Simulation summary

Si dangling bond with two N and one O back bonds near the Si(001)/Si<sub>4</sub>O<sub>5</sub>N<sub>2</sub> interface, 1.9 Å into the amorphous Si4O5N2 from interface 1, total charge 0, reaction: Si-H + H2S → Si-SH + H2 by r2SCAN (remark: one path at one site in one model; an end point may not be fully relaxed; not checked against measurements) → initial-state energy relative to the isolated neutral passivated site and gas-phase H<sub>2</sub>S -0.05 eV, energy of the transition state with respect to a lone neutral passivated site and a free H<sub>2</sub>S molecule 2.16 eV
low-cristobalite SiO<sub>2</sub>(101) (single-silanol coverage: 4.9 nm⁻²), band of the torsion of OH bonded to Si (one mode per cell) at the reacting site after the step Zn-O-H* + Hf(NMe2)4 → Zn-O-Hf(NMe2)3* + HNMe2 (earlier: ZnMe2 binds at O-H and loses Me as CH4, then H2O replaces the grafted group's Me with OH, releasing CH4), in-plane cell area of 1.6 nm² by PBEsol (remark: not checked against measurements; the product may have lower forms) → infrared intensity per cell for polarization perpendicular to the surface 71 km/mol
OH adsorption on the bare tetragonal-phase SrTiO<sub>3</sub>(001) slab, TiO<sub>2</sub> termination, coverage 0.83 × 10¹⁴ cm⁻², molecular state by r²SCAN+rVV10 (remark: a self-trapped state could be lower; the gap nearly closes, so it's sensitive to the cell and method; the real surface's reconstruction is left out) → closest bonding distance of adsorbate O to surface Ti 1.81 Å, largest change in d(O–H) from the free to the adsorbed molecule -0.013 Å
C (Fd-3m), S on C's site next to S on C's site, charge -1, spin 1/2, about Cs symmetry, nucleus: S with 5 C at 1.79 to 1.92 Å and 1 S at 2.35 Å, part of the defect, 2.35 Å from the atom with the most spin by HSE06 (remark: the isotropic part lacks core polarization) → isotropic ³³S hyperfine constant 99.9 MHz, b(³³S) [A∥ = a + 2b] 3.29 MHz